HISS gives the (1 0 0) orthorhombic Br2 Li1 Rb1 surface (Immm) (8.5 Å thick) a theoretical minimum vertical band gap of 5.571 eV.
HSE06 predicts that the (0 1 0) monoclinic Pb3 S4 Sn1 surface (C2/m) (4.1 Å thick) has a theoretical minimum vertical band gap of 2.345 eV.